Simulation summary

We ran DFT (LDA) on SnC [P6_3mc, hexagonal] (+1.6% uniaxial strain along [11-20]) and found that its me* is 0.10 m_e.